Computed values

At the r²SCAN level, 12.5 cat.% La-doped tetragonal (P42/nmc) HfO₂ with charge-compensating vacancies on 3.12% of the oxygen sites and the dopants filling consecutive cation planes perpendicular to the c axis of the polar phase (stress-free, Hf28La4O62 cell) (remark: not checked against measurements; the tetragonal cell is distorted, and is tetragonal only on average) shows a calculated energy band gap (counting any defect levels) of 4.7 eV.
According to G0W0@ωB97X-D3(BJ)//ωB97X-D3(BJ), gaseous AsH2(iPr) (name: isopropylarsine) has a binding energy of occupied level 1, counted from the highest, with levels of like energy grouped of 9.4 eV, a binding energy of occupied level 2, counted from the highest, with levels of like energy grouped of 11.1 eV, a binding energy of occupied level 3, counted from the highest, with levels of like energy grouped of 12.2 eV, a binding energy of occupied level 4, counted from the highest, with levels of like energy grouped of 12.5 eV, a binding energy of occupied level 5, counted from the highest, with levels of like energy grouped of 12.8 eV and a binding energy of occupied level 6, counted from the highest, with levels of like energy grouped of 13.9 eV.
At the r²SCAN level, an O atom (bonded to 2 Ga and 2 Zn; 3.78 Å from the defect) at an O vacancy with one H 2.5 Å away (charge -1; as H on metal; the missing O was bonded to 2 In and 2 Zn; the metals nearest to the vacant site are In at 1.7 Å, Zn at 1.8 Å, In at 2.1 Å, Zn at 2.3 Å and Ga at 3.4 Å) in low-density amorphous InGaZnO₄ (5.24 g/cm³) (remark: not checked against measurements; a learned potential made the glass; it may ionize in a larger cell; metals trap two of the electrons, and in HSE06 such forms are almost never as stable as charge +1; without the cell's charged background, about 0.2 eV higher per unit of positive charge; with the core hole its sign may differ) shows an initial-state O 1s core-level shift (CLS) from the mean O binding energy in the defect-free film of 0.57 eV and an initial-state O 1s core-level binding energy shift relative to the same atom in the defect-free structure of -0.13 eV.
According to LAK on r2SCAN geometries, an In atom (bonded to 6 O; 3.83 Å from the defect) at interstitial H (charge -1; as H on metal; nearest metals Ga at 1.6 Å, In at 2.3 Å, In at 2.9 Å, In at 3.5 Å and In at 3.6 Å) in amorphous In-Ga oxide (In:Ga = 2:1) (remark: such values missed their lab check, which had only other elements; a learned potential made the glass; usually not the lowest form at this charge; includes a lasting rearrangement of the glass) has a quadrupole coupling constant C_Q of ¹¹⁵In of 184 MHz.
According to HSE06-D3(BJ)//r2SCAN+rVV10, the ligand transfer Cl* + Ga(CH3)3 → CH3* + GaCl(CH3)2, which hands CH3 to a top Hf atom (originally bonded to 4 O and 3 Cl) on chlorinated m-HfO₂(1̄11) with 9.2 Cl/nm² (1.31 nm² cell) (remark: r2SCAN+rVV10 missed its lab check on barriers; a far lower form of the product probably exists; a lower path may exist; includes the strain of a crowded layer; the saddle may be that of another motion) has an Ea,rev (from the adsorbed products) of 1.12 eV.
According to PBEsol, indium-site scandium (Sc(In)) in bixbyite In₂O₃ (C2-symmetric In site, charge +2) has a shortest Sc–O distance around Sc (×2) of 2.08 angstrom, a radial force constant kr between Sc and each of its 2 nearest O neighbours of 5.7 eV/Å², a 3rd to 4th shortest Sc–O interatomic distance of 2.09 angstrom, a spring constant for stretching between scandium and the 3rd to 4th closest oxygen atoms of 6.2 eV/Å², an interatomic distance r between Sc and its 5th–6th closest O atoms of 2.10 angstrom and a radial spring constant between scandium and the 5th to 6th closest oxygen atoms of 3.9 eV/Å².
According to r2SCAN ΔSCF on r2SCAN+rVV10 geometries, a C atom (in a molecule with no bond to the surface; bonded to H, 2 C and Ru; one of 8 alike) of intact adsorbed Ru(EtCp)2 on Ru(0001), with a full layer of H in fcc hollows (coverage 0.99 per nm²) (remark: not checked against measurements) has an initial-state part of the C 1s shift (relative to C bonded to H, 2 C and Ru in gaseous Ru(EtCp)2, a mean over 8 such atoms, after adding the adsorbate-free surface's work function) of 0.42 eV.
According to r²SCAN, an interstitial antimony atom (Sbᵢ) in tetragonal Ta₄N₃ [I4/mmm, no. 139] (vacancy-ordered rock-salt structure) (remark: not checked against measurements; the ideal crystal is unstable in this method) has a dissolution energy of Sb, referenced to bulk Sb of 8.16 eV.
At the r2SCAN+rVV10 level, a C atom (in C7H12HfNO; bonded to H, 2 C and Hf; one of 5 alike) of the adsorbed product of the step O-Hf(C5H5)(NMe2)2* + H2O → O-Hf(C5H5)(NMe2)(OH)* + HNMe2 (earlier: HfCp(NMe2)3 binds at O-H and loses NMe2 as HNMe2) on OH-terminated amorphous Ta₂O₅ (4.7 OH nm⁻²) (coverage 0.79 per nm²) (remark: one small patch, and a learned potential made the glass; the surface is metastable, as it has a lower form; the product may have lower forms) shows a bonded C–H distance of 1.08 angstrom, a shortest C–C bond length of 1.41 angstrom, a longest C–C bond length of 1.42 angstrom, a bonded C–Hf distance of 2.49 angstrom and a Δz above the uppermost heavy atom of the adsorbate-free surface of 0.4 angstrom.
According to r²SCAN, a Zn atom (bonded to 4 O; 2.41 Å from the defect) at an O vacancy with one H 2.4 Å away (charge -1; as H on metal; the missing O was bonded to 1 In, 1 Ga and 2 Zn; the metals nearest to the vacant site are Zn at 1.5 Å, Zn at 1.6 Å, In at 2.0 Å, Ga at 3.0 Å and Ga at 3.6 Å) in amorphous In-Ga-Zn-O (In:Ga:Zn = 1:1:2) (remark: not checked against measurements; a learned potential made the glass; it may ionize in a larger cell; metals trap two of the electrons, and in HSE06 such forms are almost never as stable as charge +1; includes a lasting rearrangement of the glass; without the cell's charged background, about 0.2 eV higher per unit of positive charge; with the core hole its sign may differ) has an initial-state Zn 1s core-level shift (CLS) from the mean Zn binding energy in the defect-free film of 0.21 eV and an initial-state Zn 1s core-level binding energy shift relative to the same atom in the defect-free structure of -0.11 eV.
At the r2SCAN-D4//ωB97X-D3(BJ) level, the gas-phase ligand exchange Ir(acac)3 + BH3 → IrH(acac)2 + BH2OC(CH3)(CHC(CH3)(O)) (acac: acetylacetonate) (remark: not checked against measurements) shows an enthalpy change from reactants to products at 298 K of -93.9 kJ/mol.
At the rev-vdW-DF2 level, free-standing InSe monolayer with an S adatom (remark: not checked against measurements) shows a binding energy of the free neutral atom to the sheet (positive if bound) of 2.06 eV.
According to optB86b-vdW on r2SCAN geometries, Inᵢ diffusion in hexagonal NbN [P6̄m2, no. 187] (remark: not checked against measurements) has a migration energy for three-dimensional diffusion of 2.71 eV and a formation energy of the highest transition state for In migration, referenced to bulk In of 16.64 eV.
At the r²SCAN level, oxygen-site phosphorus (P(O)) in wurtzite ZnO (charge 0, Cs symmetry, local vibrational mode: the 3rd highest of 3, in a phonon gap) (remark: its lab check passed, but had no case like this; may depend on the cell's size and k-points) shows a harmonic vibrational frequency of 324 cm⁻¹.
At the r2SCAN ΔSCF level, an interstitial copper atom complexed with silicon-site magnesium (Cuᵢ–Mg(Si)) in alpha-quartz SiO₂ [P3₂21, no. 154] (charge -1, atom: Mg with 4 O at 1.85 to 1.95 Å, part of the defect) (remark: such values missed their lab check, which had only other elements; the frozen core may make Mg's shifts 10 to 20% too large) shows a ΔEB(Mg 2p) relative to Mg_Si (q = -2) of 1.47 eV, a Mg 2p initial-state CLS vs. Mg_Si (q = -2) of 1.48 eV and a final-state screening term in ΔEB(Mg 2p) relative to Mg_Si(q = -2) of -0.01 eV.
According to PBEsol on HSE06 geometries, a silicon-on-carbon antisite complexed with carbon-site fluorine (Si(C)–F(C)) in 4H-SiC (4H polytype, charge 0, spin 1/2, on the quasi-cubic site of C and the quasi-cubic site of C, about C1 symmetry, nucleus: F with 1 Si at 1.62 Å, part of the defect, 2.19 Å from the atom with the most spin) (remark: in a test radical the isotropic part was over 25% off the all-electron value) has a Fermi contact hyperfine constant for ¹⁹F of 422 MHz and a ¹⁹F dipolar hyperfine coupling T (A∥ = A_iso + 2T) of 39.7 MHz.